First-principles data

orthorhombic Nb2 Se4 Sr1(010) (Pmmn) was studied in DFT (r2SCAN), where its ionization energy equals 1.47 eV. Within DFT (r2SCAN), orthorhombic Cu4 La4 O13 Sr2 (Cmmm) is found to have a mean atomic volume of 13.0 A^3/atom. Within hybrid DFT (HSE06), TaVO4 (I-4m2) is found to have a calculated smallest direct gap of 1.76 eV, a volumetric mass density of 6.72 g/cm³ and an energy relative to competing phases of 43 meV atom⁻¹. Within DFT (r2SCAN), rhombohedral Ba4 Hf1 O6(123̄2) (R3̄c) is found to have a surface energy of 0.76 J m⁻². Within SCAN, orthorhombic Hf1 Mn1 Si1 (Pnma) is found to have a net magnetization of 0.00 Bohr magnetons per atom. Within r2SCAN+U, O3-NaFeO₂ is found to have a G-modulus of 81 GPa and a Young's modulus of elasticity of 200 GPa. Within the study of doping limits (r2SCAN+rVV10, against HSE06's band edges), hexagonal P1 Rb1 Zn1 (P6₃/mmc) is found to have a p-type doping limit above the VBM of -0.87 eV and an n-type pinning energy below the CBM of -0.67 eV. triclinic Cu1 Na2 O8 S2 (P1̄) was studied in r2SCAN+U+rVV10, where its bulk modulus B0 equals 32 GPa. Within DFT (r2SCAN), monoclinic As7 Te2 Zn12 (C2/m) is found to have a volumetric mass density of 5.66 g/cm³, a cohesive energy of 2.27 eV/atom and a density of states at the Fermi level of 0.17 per eV per atom. The (10-10) surface of Tc2MnPd3 (P-62m) was studied in DFT (r2SCAN), where its surface energy equals 1.99 J m⁻². Within DFT (r2SCAN), trigonal N1 O1 Ti4 (P3̄m1) is found to have an E_f of -1.71 eV/atom. orthorhombic Mg4 N4 Ti1(011) (Cmcm) was studied in DFT (r2SCAN), where its surface energy equals 1.63 J m⁻².